1T-PtS2 (P-3m1) by r²SCAN+D4 => smallest vertical energy distance from the hole band to the next band near the VB edge 0.86 eV, hole effective mass in the lightest direction 0.78 mₑ, effective hole mass m$_h$* along the direction of largest mass 0.84 mₑ, energy separation between the highest and second-highest valence bands at the VBM k-point 0.96 eV
α-platinic oxide (P$\bar{3}$m1) by r²SCAN+D4 => smallest vertical energy distance from the hole band to the next band near the VB edge 1.31 eV, hole effective mass in the lightest direction 2.04 mₑ, effective hole mass m$_h$* along the direction of largest mass 6.82 mₑ, energy separation between the highest and second-highest valence bands at the VBM k-point 1.85 eV